Ta2CrCo (Fm-3m) by MACE-MPA-0 (machine-learned potential) → E_form -0.09 eV per atom
AuCuAg (P3m1) by DFT (r2SCAN) (remark: doubtful) → avg. Fermi velocity vF 11.22 10⁵ m/s